DFT results

tetragonal ZrPdCuSi2 [I-4m2, No. 119] / r²SCAN / lightness in the CIE L*a*b* color space: 77 / color coordinate a*: 0.00 / yellowness (b*): 1 / chroma in the CIE L*a*b* colour space: 1